Simulation summary

We ran PBE on rhombohedral CdHgSeTe in R3m and found that its lowest optical phonon at the zone centre (negative if imaginary) is 25.66 cm⁻¹. When a nanosheet of NbSnS₄ is calculated with PBEsol, the density of states within about 0.2 eV of the Fermi level is 0.454 states/eV per atom. When 2H-SiC in P63mc (started as wurtzite) is calculated with LDA (remark: doubtful: it includes the strain energy of another functional's geometry), the energy relative to the P63mc structure is 3.35 meV/atom. We ran SCAN on monoclinic VW₃MoC₄N in Cm (+0.75% axial strain in the [100] direction) and found that its density of states within about 0.2 eV of the Fermi level is 0.150 states/eV per atom.